Simulation summary

1. Pt1 Si1 Y1 [Pnma, orthorhombic], Lu replacing Y, substitution level 1/8: HISS+SOC density of states within about 0.4 eV of the Fermi level 0.287 states/eV per atom
2. HfZrS2Te2, Bi substituting for Te (next to 2 Hf and 1 Zr) in a sheet, 25% Bi: PBEsol density of states within about 0.4 eV of the Fermi level 0.341 states/eV per atom
3. AuAg4Al [Cmmm]: PBEsol density of states within about 0.4 eV of the Fermi level 0.293 states/eV per atom
4. A15 Ta3Au: HSEsol density of states within about 0.4 eV of the Fermi level 0.917 states/eV per atom